Simulation summary

Formula  Space group  Functional  Result
Zn6Sb3AsO12  Pc  SevenNet-0+D3(BJ) (machine-learned potential)  transverse speed of sound in a polycrystal 1.736 km/s; elastic Debye temperature 229.4 K
Co5RuNi6Cu3  P31m, no. 157  PET-OMat-S (machine-learned potential)  transverse speed of sound in a polycrystal 3.019 km/s; elastic Debye temperature 448.6 K
CoNiB2  Pmc2_1, no. 26  r2SCAN  transverse speed of sound in a polycrystal 4.296 km/s; elastic Debye temperature 722.0 K
La2Ni4Sb2CN  C2/m, no. 12  r2SCAN  transverse speed of sound in a polycrystal 2.500 km/s; elastic Debye temperature 326.5 K
Mo4AlSi3Ge4  Imm2, no. 44  PET-MAD-S 1.6 (machine-learned potential)  transverse speed of sound in a polycrystal 4.454 km/s; elastic Debye temperature 601.0 K
Y3Sc3P2As3Sb  Cm  r2SCAN  transverse speed of sound in a polycrystal 3.342 km/s; elastic Debye temperature 388.1 K
SnGe8C  Cm, no. 8  r2SCAN  transverse speed of sound in a polycrystal 3.141 km/s; elastic Debye temperature 372.3 K
Li8Te3SeO16  P2  PBEsol  transverse speed of sound in a polycrystal 3.136 km/s; elastic Debye temperature 471.9 K
Mg5STe3Se  Cm, no. 8  PET-MAD-S 1.6 (machine-learned potential)  transverse speed of sound in a polycrystal 2.138 km/s; elastic Debye temperature 230.6 K
CaTaNbRu3  I4/mmm, no. 139  r2SCAN  transverse speed of sound in a polycrystal 2.834 km/s; elastic Debye temperature 363.5 K
Sr3Au2Sn2Pb2  Cm, no. 8  MACE-MPA-0 (machine-learned potential)  transverse speed of sound in a polycrystal 1.375 km/s; elastic Debye temperature 146.8 K
CdHg2Se3  Cmc21  Stillinger-Weber (force field)  transverse speed of sound in a polycrystal 1.741 km/s; elastic Debye temperature 190.9 K
ScMo2Al3In  Fmm2  MACE-MPA-0 (machine-learned potential)  transverse speed of sound in a polycrystal 3.216 km/s; elastic Debye temperature 410.4 K
MgBeSi2AsP3  P1, no. 1  PBEsol  transverse speed of sound in a polycrystal 3.966 km/s; elastic Debye temperature 490.8 K; hole mass (harmonic mean over directions) 0.336 m_e
Pb4CdSe2STe2  Cm, no. 8  SevenNet-0 (machine-learned potential)  transverse speed of sound in a polycrystal 1.213 km/s; elastic Debye temperature 131.2 K
HfTiAu10Zn8  I4/mmm, no. 139  MACE-MPA-0 (machine-learned potential)  transverse speed of sound in a polycrystal 1.317 km/s; elastic Debye temperature 173.9 K